Simulation summary

| Crystal | Symmetry | Functional | Magnetization M [Bohr magnetons per atom] |
|---|---|---|---|
| ordered Rb0.5K0.5I | Fm-3m, #225 | r2SCAN+rVV10 | 0.00 |
| InGaSe3 | P-3m1, #164 | optB86b-vdW | 0.00 |